Calculated properties

* rhombohedral Hf$_3$Sb$_2$ (space group R$\bar{3}$m, rhombohedral): DFT (PBEsol) formation energy -0.37 eV atom⁻¹
* monoclinic ordered TiSe$_{0.75}$S$_{0.25}$ (space group C2, monoclinic): PET-OMat-S (machine-learned potential) formation energy -1.18 eV atom⁻¹
* orthorhombic GeLa$_4$PTe$_2$ (space group Imma, orthorhombic), Imma atomic arrangement with 46% mixed pairs: DFT (PBEsol) formation energy -1.47 eV atom⁻¹
* orthorhombic ordered Na$_{0.75}$Li$_{0.25}$S (space group Amm2, orthorhombic): DFT-LDA (remark: doubtful: it includes the strain energy of another functional's geometry) formation energy -0.84 eV atom⁻¹
* monoclinic Au$_4$Ge$_4$La$_3$Y (space group C2/m, monoclinic): DFT (PBEsol) formation energy -0.89 eV atom⁻¹
* trigonal Fe$_5$Pd (space group P$\bar{3}$m1, trigonal): PET-OMat-S (machine-learned potential) formation energy 0.11 eV atom⁻¹
* Pb3Si2C3 (space group Fmm2): DFT (PBEsol) formation energy 0.80 eV atom⁻¹
* MgPb4Zn2Te7 (space group Imm2): r2SCAN meta-GGA formation energy -0.42 eV atom⁻¹
* PdTe (space group Fm-3m): DFT (PBEsol) formation energy -0.29 eV atom⁻¹; vs expt.: PdTe (P63/mmc): formation enthalpy = -9 kcal/mol, or -0.195 eV/atom (298 K)
* hexagonal La$_3$Mg$_3$NiPd$_2$ (space group P$\bar{6}$2m, hexagonal): DFT (PBEsol) formation energy -0.49 eV atom⁻¹
* hexagonal ordered Hg$_{0.5}$Zn$_{0.5}$S$_{0.5}$Se$_{0.5}$ (space group P6$_3$mc, hexagonal): r2SCAN meta-GGA formation energy -0.53 eV atom⁻¹
* tetragonal Cu$_5$Li$_4$ (space group I4/mmm, tetragonal): DFT (PBEsol) formation energy 0.00 eV atom⁻¹
* D022 NbAl3 (space group I4/mmm): LAK formation energy -0.51 eV atom⁻¹
* CaSnCl6 (space group P312): DFT (PBEsol) formation energy -1.50 eV atom⁻¹
* tetragonal B$_2$RuW$_2$ (space group P4/mbm, tetragonal): SevenNet-0 (machine-learned potential) formation energy -0.36 eV atom⁻¹
* orthorhombic FeMnNi$_4$Pd$_2$ (space group Pmm2, orthorhombic): DFT (PBEsol) formation energy -0.07 eV atom⁻¹
* monoclinic AcBa$_2$I$_2$LaO$_4$ (space group Cm, monoclinic): HSE06 hybrid DFT formation energy -2.98 eV atom⁻¹
* rhombohedral Be$_5$Cd$_2$S$_7$ (space group R3m, rhombohedral): DFT (PBEsol) formation energy -0.84 eV atom⁻¹
* orthorhombic ordered Sn$_{0.5}$Si$_{0.5}$O$_2$ (space group Pmmm, orthorhombic): MACE-MPA-0+D3(BJ) (machine-learned potential) formation energy -2.19 eV atom⁻¹
* monoclinic IrPdPt$_2$Si$_4$ (space group Pm, monoclinic): r2SCAN meta-GGA formation energy -0.70 eV atom⁻¹
* monoclinic ordered TaS$_4$I$_{0.5}$Cl$_{0.5}$ (space group C2, monoclinic): rev-vdW-DF2 formation energy -0.72 eV atom⁻¹
* monoclinic As$_8$Pb$_3$SiZn$_4$ (space group C2, monoclinic): r2SCAN meta-GGA formation energy -0.14 eV atom⁻¹
* monoclinic GeS$_2$Se$_2$W (space group C2/m, monoclinic): PET-OMat-S (machine-learned potential) (remark: doubtful: it includes the strain energy of another functional's geometry) formation energy -0.29 eV atom⁻¹
* ZrFeCo (space group Imma): SevenNet-l3i5 (machine-learned potential) formation energy -0.34 eV atom⁻¹
* tetragonal Hf$_2$MgNi$_9$ (space group P4/mmm, tetragonal): BEEF-vdW (remark: doubtful: it includes the strain energy of another functional's geometry) formation energy -0.37 eV atom⁻¹
* monoclinic CaI$_6$Sr$_2$ (space group C2/m, monoclinic): DFT-LDA (remark: doubtful: it includes the strain energy of another functional's geometry) formation energy -2.02 eV atom⁻¹
* V2WGe2 (space group P4/mbm): DFT (PBEsol) formation energy -0.14 eV atom⁻¹
* orthorhombic CHf$_2$N (space group Pmm2, orthorhombic): revTPSS (remark: doubtful: it includes the strain energy of another functional's geometry) formation energy -1.56 eV atom⁻¹
* cubic ordered Zn$_{0.25}$Cd$_{0.75}$Te (space group Pm$\bar{3}$m, cubic): DFT (PBEsol) formation energy -0.21 eV atom⁻¹
* In6O (space group R-3m): MACE-MPA-0 (machine-learned potential) formation energy -0.21 eV atom⁻¹
* tetragonal CoFe$_2$Pt (space group I4/mmm, tetragonal): WC (remark: doubtful: it includes the strain energy of another functional's geometry) formation energy -0.06 eV atom⁻¹
* rhombohedral CsNa$_2$Sb (space group R$\bar{3}$m, rhombohedral): DFT-LDA (remark: doubtful: it includes the strain energy of another functional's geometry) formation energy -0.44 eV atom⁻¹